DFT results

With r²SCAN, we obtain for rock-salt AlP (Fm-3m) a mean atomic volume of 16.1 Å³ per atom.
Calculations on cuprite dicopper oxide ((110)-plane biaxial strain: +2%) with PBE0 yield a calculated VBM–CBM gap of 2.72 eV. Experiment gives unstrained Cu2O (cuprite, Pn-3m) a band gap of 2.1 eV.
With r²SCAN, we obtain for W₂MoSiC₄ (No. 156) a lowest ω_opt(Γ) (< 0 if imaginary) of 51.38 cm⁻¹.
With BEEF-vdW, we obtain for BaCF (No. 12) ((001)-plane biaxial strain: +1.2%) an E_strained − E_unstrained of 1.120 meV per atom and an average in-plane stress (σxx + σyy)/2 (tensile > 0) of 0.771 GPa.
With GGA-PBEsol, we obtain for TiRuCuSn (No. 119) a ρ of 9.128 g/cc, an average distance from each atom to its closest neighbor of 2.711 Å, a lattice parameter a of 4.169 Å, a cell parameter along the c axis of 6.931 Å and an average distance from the Cu site to its 12 nearest neighbors of 2.790 Å.
Calculations on ZnGaAlSe₃Te (No. 1) with SCAN yield a calculated VBM–CBM gap of 2.07 eV.
With PET-MAD-S 1.6 (machine-learned potential), we obtain for InAlAsSb (No. 25) ((100)-plane biaxial strain: -3.6%) a mean atomic volume of 27.4 Å³ per atom.
Calculations on V₂NiCu (No. 123) with GGA-PBEsol yield a B0 of 206 GPa.
With GGA-PBEsol, we obtain for Co₄Hf₃V (No. 229) a total magnetic moment per atom of 0.62 μB per atom.
Calculations on Al₅P₂As₃ (No. 44) with GGA-PBEsol yield a direction-averaged hole mass mh (harmonic mean) of 0.314 m₀, a G_Hill of 41.97 GPa, a Hill-averaged Young's modulus of 106.7 GPa, a VRH Poisson's ratio of 0.272 and a theoretical Vickers hardness (Hv, empirical model) of 6.337 GPa.
With PBEsol+SOC, we obtain for FrCsAgTlCl₆ (No. 216) a longitudinal sound velocity vl (polycrystalline) of 3.074 km s⁻¹, a polycrystalline shear wave velocity of 1.499 km s⁻¹ and a ΘD (elastic) of 163.5 K.
With PET-OMat-S+D3(BJ) (machine-learned potential), we obtain for coesite (silicon(IV) oxide) ((010)-plane biaxial strain: -1%) an E_strained − E_unstrained of 1.682 meV per atom and an average in-plane stress (σxx + σyy)/2 (tensile > 0) of -2.361 GPa.